Calculated properties

Compound	Symmetry	Case	Method	Remark	Result
Pca2_1 ZrO2:(Y,Ga) with 3.12% Y and 3.12% Ga on the cation sublattice and 1.56% charge-compensating V_O on the O sublattice	-	fully relaxed, one Zr30YGaO63 SQS, lowest unconstrained polarization switching pathway found for 32 f.u.	r²SCAN	not checked against measurements; its saddle is one of uniform reversal	energy barrier to polarisation reversal, ΔEb 22.9 meV per formula unit
the reaction P2* → 2 P* on Si-terminated MnP-type RhSi(011) (axes b < a < c)	-	-	RPBE//rev-vdW-DF2	not checked against measurements	surface reaction energy ΔE, each adsorbate in its own cell -0.27 eV
Si dangling bond bonded to two C atoms and one N atom near the interface between nitrided SiO2 and 4H-SiC(11-20)	-	0.6 Å into the 4H-SiC from interface 1, total charge 0, reaction: Si• + HCl → Si-Cl + H	LC-ωPBE	one path at one site in one model; the products have a lower arrangement; not checked against measurements	back-reaction barrier, Eb,rev 0.42 eV
Ta at the Σ11 (113)[1-10] STGB in bcc Mo	-	X_Mo substitutional at the GB, distance to GB plane 3.1 Å, one X atom per 0.99 nm²	r²SCAN	this method missed its lab check	E_seg vs. substitutional solute in bulk Mo (E_seg < 0: segregation favored) 0.02 eV
amorphous InGaZnO4	-	O atom (bonded to 1 In, 1 Ga and 1 Zn; to 1 In, 2 Ga and 1 Zn without the defect; 3.22 Å from the defect) at interstitial H (charge -1; as a hydroxyl; nearest metals Zn at 2.2 Å, Zn at 2.3 Å, Ga at 2.4 Å, In at 2.7 Å and In at 3.0 Å)	HSE06 on r2SCAN geometries	such values missed their lab check; a learned potential made the glass; it may ionize in a larger cell; metals trap two of the electrons, and in HSE06 such forms are almost never as stable as charge +1; includes a lasting rearrangement of the glass	¹⁷O quadrupole coupling C_Q (eQV_zz/h) -4.22 MHz
a free-standing (001) film of 8 cation layers cut from polar orthorhombic (Pca21) ZrO2	-	polar axis c, with 2 H2O taken up on each face and 1 × (H⁺ taken off on the positive face and H⁺ added on the negative face) per 27 Å² cell	r2SCAN+rVV10	not checked against measurements	bulk-referenced out-of-plane strain between cation planes 1 and 2 (labeled from the face with positive bound polarization charge) -0.3 %; bulk-referenced out-of-plane strain between cation planes 2 and 3 (labeled from the face with positive bound polarization charge) -0.6 %; bulk-referenced out-of-plane strain between cation planes 3 and 4 (labeled from the face with positive bound polarization charge) -0.2 %; bulk-referenced out-of-plane strain between cation planes 4 and 5 (labeled from the face with positive bound polarization charge) -0.2 %; bulk-referenced out-of-plane strain between cation planes 5 and 6 (labeled from the face with positive bound polarization charge) -0.2 %; bulk-referenced out-of-plane strain between cation planes 6 and 7 (labeled from the face with positive bound polarization charge) 0.1 %
gaseous HfCl2(OMe)2⁻	-	doublet, anion of: dichlorodimethoxohafnium	ωB97X-D3(BJ)	-	∠O–Hf–O 152 degrees
a parallel bilayer of H-MoTe2 in AbA BcB stacking	-	at +2% biaxial strain, sites lettered from the bottom, anions in capitals	r2SCAN+rVV10	not checked against measurements	valence band maximum at the Γ point with respect to the top-surface vacuum level -4.978 eV; VBM weight on layer 1 from the bottom 46 %; VBM weight on layer 2 from the bottom 54 %; conduction band minimum at K relative to the top vacuum level -4.210 eV; contribution of layer 1 from the bottom to the conduction band minimum 100 %; contribution of layer 2 from the bottom to the conduction band minimum 0.00 %
the (10-15)[1-210] symmetric tilt grain boundary in hcp Ru	-	-	PBEsol	the same calculation in r2SCAN missed its lab check	GBE (grain boundary energy) 1.950 J/m^2
SiOCH, modeled as methylated amorphous SiO2 with 2.8 Si-CH3 and 1.4 OH per nm²	-	reaction O-H* + Ru(acac)3 → O-Ru(acac)2* + Hacac (Ru(acac)3 = tris(acetylacetonato)ruthenium) at a full inhibitor layer of (dimethylamino)trimethylsilane (bound by SiMe3(NMe2) + H* → SiC3H9* + C2H7N; 0.7 per nm²), 1.45 nm² supercell, gas pressure 10 Pa	transition-state theory on optB88-vdW//r2SCAN+rVV10	not checked against measurements; an unconfirmed saddle; crowded by its periodic images; one patch of a glass that a learned potential made; the separated products may be too high; the slab may have a lower form; with estimated vibrations	common logarithm of the net per-site reaction rate in s⁻¹ at 150 °C, competition from other reactions ignored -14.1; common logarithm of the net per-site reaction rate in s⁻¹ at 250 °C, competition from other reactions ignored -10.1; common logarithm of the net per-site reaction rate in s⁻¹ at 350 °C, competition from other reactions ignored -8.5
RhCl(PF3)2* dissociation into RhCl(PF3)* and PF3* on Rh(111)	-	-	RPBE//rev-vdW-DF2	this method puts whole depositions too far uphill	surface reaction energy ΔE, each adsorbate in its own cell -0.46 eV
O vacancy with added 2 F near the interface of HfO2/SiO2 on Si0.75Ge0.25(001) strained to Si	-	in a-SiO2, 0.1 Å from Si0.75Ge0.25/SiO2 interface 1 at the top Si0.75Ge0.25(001) surface	TASK	one site in one model; one charge is only metastable; the same calculation in HSE06 missed its lab check	trap energy ET − EV for the +2/+1 transition, with respect to the Si0.75Ge0.25 valence band -0.19 eV; trap energy ET − EV for the +2/0 transition, with respect to the Si0.75Ge0.25 valence band -1.15 eV; trap energy ET − EV for the +1/0 transition, with respect to the Si0.75Ge0.25 valence band -2.10 eV
Mo(CO)6(ads) on clean W(110)	-	molecularly adsorbed at 0.88 per nm²	RPA@PBEsol//r2SCAN+rVV10	not checked against measurements; the RPA's k-mesh may be too coarse; at best metastable, as a reacted form is lower in r2SCAN+rVV10	binding energy to the surface (negative if bound) -4.21 eV
chromium–tantalum neutral-atom pair in isolation	-	zero of energy at infinitely separated atoms, lowest electronic state obtained	scalar-relativistic MP2	not checked against measurements	interatomic potential at 0.9 Å 200.1 eV
N-vacancy defect near the interface of pseudomorphically strained Al0.25Ga0.75N on GaN(0001)	-	4.1 Å into the Al0.25Ga0.75N from interface 2, the N face, (000-1), of GaN against Al0.25Ga0.75N, at a site bonded to 1 Al + 3 Ga	HSE06	one site in one model; this method missed its lab check	isotropic 69Ga hyperfine parameter at the most spin-polarized atom in charge state +2 83.7 MHz
gas-phase ion-pair formation e⁻ + GeH2Ph → GeH2⁻ + Ph⁺ + e⁻	-	-	CCSD(T)//ωB97X-D3(BJ)	not checked against measurements	reaction threshold energy from thermochemistry at 0 K 9.85 eV
a-InZnO (In:Zn = 1:1)	-	O atom (bonded to 2 In and 2 Zn; 1.68 Å from the defect) at interstitial H (charge +1; as a hydroxyl; nearest metals In at 2.6 Å, Zn at 2.6 Å, In at 2.7 Å, In at 2.9 Å and In at 3.0 Å)	r²SCAN	such values missed their lab check; a learned potential made the glass; includes a lasting rearrangement of the glass	¹⁷O quadrupole coupling C_Q (eQV_zz/h) -2.96 MHz; quadrupolar asymmetry 0.33
polar Pca2₁ phase of HfO2 with 12.5 cat.% Fe and compensating vacancies on 3.12% of O sites	-	fully relaxed, one Hf28Fe4O62 SQS, uniform shift-across (SA) switching path through Pbcm, O passing through the cation planes	r2SCAN+rVV10	not checked against measurements; includes an atom's hop to another site	energy barrier to polarisation reversal, ΔEb 141.5 meV per formula unit; energy of the switched state relative to the initial state, with the dopant sites unchanged 22.0 meV per formula unit; half of the polarisation reversal 2P_s along the c-axis 72.8 μC/cm²
wurtzite AlN with Sc on 41.7% of the cation sites	-	(0001) film at +1% biaxial strain, one quasi-random Al28Sc20N48 cell, single domain	r²SCAN	not checked against measurements; functionals disagree widely	clamped-film piezoelectric coefficient d33,f along the film normal 21.31 pm/V
interstitial H atom close to the interface between Al2O3 and 4H-SiC(0001)	-	5.2 Å into the 4H-SiC from interface 1, the Si face, (0001), of 4H-SiC against Al2O3, bonded to 1 C + 1 Si at charge +1, bonded to 4 Si at charge -1	TASK	one site in one model; shallow levels aren't counted	favored charge state with the Fermi energy at the 4H-SiC VBM 1 e; most stable charge state when EF lies at the CBM of 4H-SiC -1 e
orthorhombic CaPtSi	Pnma	geometry optimized at the r²SCAN level, axis convention b < a < c	LAK	-	Fermi velocity averaged over the Fermi surface 5.88 ×10⁵ m/s
aqueous reaction Si(NH2)2(OH)-NH2 + F⁻ (Si–N cleavage, SiN_x cluster model)	-	explicit solvation by 3 further H2O, 1 mol dm⁻³ etchant, by an associative mechanism	ωB97M-V/SMD//B3LYP-D4	this method missed its lab check; ωB97M-V's Si-N barriers are far below those from measured etch rates	effective activation Gibbs energy at 25 °C (maximum rise above the lowest preceding minimum, reactants included) 59.7 kJ/mol; log10(k_Eyring/s⁻¹) per bond at 25 °C with 1 mol/L etchant 2.3; log_10 of the second-order transition-state theory rate constant per bond in M⁻¹ s⁻¹ (25 °C, dilute limit) 2.3
Si-Si scission by H2O(l) (Si model cluster: SiH2(OH)-SiF3)	-	neat H₂O, associative path, 3 added explicit H₂O	PBE0-D3(BJ)/SMD//B3LYP-D4	this method missed its lab check	Gibbs free energy of the reactant complex relative to the separated reactants at 25 °C 13.8 kJ/mol; G(first intermediate, adduct) − G(separated reactants) at 25 °C 30.6 kJ/mol; Gibbs energy ΔG of the 2nd intermediate (addition complex) relative to the infinitely separated reactants at 25 °C 47.8 kJ/mol; Gibbs free energy of intermediate 3 (bond cleaved, new group on the central atom) relative to the separated reactants at 25 °C 39.7 kJ/mol; Gibbs energy ΔG of the post-reactive complex relative to the reactants at infinite separation (25 °C) -77.6 kJ/mol
monoclinic ZrO2(010) between TiN(001) electrodes with 5.5 more O per nm²	-	O atom (bonded to 1 Ti at 1.98 Å and 2 Zr at 2.04 to 2.17 Å; 2.5 Å from the defect's centre; 1.9 Å into the monoclinic ZrO2(010) from the electrode's outer plane) at an O vacancy (2.0 Å into the monoclinic ZrO2(010) from the electrode's outer plane) in a stack	LAK ΔSCF on r2SCAN geometries	atoms' shifts narrowly missed their lab check; one small model of the interface; includes a wider rearrangement of the stack; atoms move off their sites; the defect has rebonded away from its first site; the oxide's binding energies are probably too high	O 1s core-level binding energy referenced to EF and calibrated against one experimental peak 530.41 eV